First-principles data

formula	space group	case	functional	result	experimental value
α-molybdenum(VI) oxide	Pnma	scheme: MBD-FI, parts: layers	HSE06+MBD-FI (on r2SCAN+D4's structures)	E_exf (HSE06+MBD-FI) 17.78 meV/Å²	-
TiNbB2	Amm2	(001) surface, slab: large	RPBE	OH adsorption energy using the revised PBE functional of Hammer, Hansen and Nørskov -1.643 eV	-
hcp aluminum	-	(101̄0) surface plane	r²SCAN	work function 4.20 eV	Al (Fm-3m): work function = 4.08 eV (approximate, electrode metal)
tetragonal BiIn₂Pr	P4/mmm	(110) surface plane	r²SCAN	work function 3.81 eV	-